Calculated properties

Q: What does DFT-r2SCAN give for Na2ScPaS4 (P2/m)?
A: The main component V_zz of the EFG tensor at Sc is -0.34 ×10²¹ V/m², the η of the EFG at Sc is 0.10, the Sc quadrupolar coupling magnitude is 1.78 MHz and the highest NQR transition frequency for Sc is 0.382 MHz.

Task: estimate the DFT-r2SCAN result for Hf2CuGa3 (Cm) (remark: metallic, and in good metals electrons carry most of the heat).
Answer: bulk/shear modulus ratio 1.87, P-wave velocity V_P 4.66 km s⁻¹, shear-wave speed c_s 2.61 km s⁻¹, average sound velocity 2.90 km s⁻¹, Θ_D 340 K and minimal lattice thermal conductivity (k_min) 0.85 W m-1 K-1